{"compound": "KS3Ta", "space_group": "R3m, no. 160", "system": "at 2 GPa", "method": "AM05", "calculated lowest direct band-gap energy E_dir [eV]": 1.550}
{"compound": "CdZnO2", "space_group": "P3m1", "method": "DFT (PBEsol)", "remark": "doubtful", "elastic stiffness c44 [GPa]": 16.62, "VRH Poisson's ratio": 0.408, "polycrystalline P-wave velocity [km s⁻¹]": 4.864, "isotropic aggregate VS [km s⁻¹]": 1.919, "Debye temperature from elastic constants [K]": 269.0}
{"compound": "Co6Nb7 μ phase", "system": "-2% biaxial strain in the (0001) plane", "method": "DFT (PBE)", "calculated energy gap [eV]": 0.00}
{"compound": "HfNbO8Ru2", "space_group": "P2/m, no. 10", "method": "SevenNet-l3i5 (machine-learned potential)", "modulus of rigidity (Hill average) [GPa]": 75.30, "VRH Young's modulus [GPa]": 204.0}
{"compound": "BaTiO3", "space_group": "Pm-3m", "system": "on the lattice of PbTiO3", "method": "LDA (VWN)", "remark": "doubtful", "hole conductivity effective mass (directional harmonic mean) [m_0]": 1.123}
{"compound": "GeSi3W2", "space_group": "C2/m, no. 12", "system": "+1.5% uniaxial strain along [100]", "method": "r2SCAN meta-GGA", "electronic density of states near the Fermi level (within about 0.4 eV) [states/eV per atom]": 0.132}
{"compound": "Ga2SSe", "space_group": "P-6m2, no. 187", "method": "DFT-LDA", "average volume per atom [Å^3/atom]": 22.5}
{"compound": "Ga2GeTe4", "space_group": "R-3m, no. 166", "system": "at 3 GPa", "method": "rev-vdW-DF2", "electronic density of states near the Fermi level (within about 0.2 eV) [states/eV per atom]": 0.541}
{"compound": "In2S2Te", "space_group": "I41md", "method": "TPSS", "hole conductivity effective mass (directional harmonic mean) [m_0]": 2.345}
{"compound": "C5Si7", "space_group": "P3m1, no. 156", "system": "at 1.5 GPa", "method": "GFN1-xTB (tight binding)", "average volume per atom [Å^3/atom]": 12.7}
{"compound": "Au2Sc", "space_group": "I4/mmm, no. 139", "method": "LAK", "calculated energy gap [eV]": 0.00}
{"compound": "As2Cd3I2Mn", "space_group": "P3m1, no. 156", "system": "+2% uniaxial strain along [1-100], other dimensions held", "method": "DFT (PBEsol)", "remark": "doubtful", "electronic density of states near the Fermi level (within about 0.2 eV) [states/eV per atom]": 0.104, "electron spin polarization in an energy window around EF [%]": -40.82}